DFT results

r2SCAN+rVV10 run on amorphous InGaZnO4 surface with OH at an areal density of 6.9 nm⁻², surface O atom (bonded to Ga and In, and to Zn of the adsorbate; 0.4 Å below the adsorbate-free surface's top heavy atom) beside the adsorbed product of the step O-H* + ZnEt2 → O-ZnEt* + C2H6, adsorbate coverage of 0.86 per nm² (remark: one small patch, and a learned potential made the glass; the surface is metastable, as it has a lower form; the product may have lower forms) finished: O–Ga bond length = 1.89 angstrom, O–In bond length = 2.07 angstrom, surface–adsorbate O–Zn bond length = 1.87 angstrom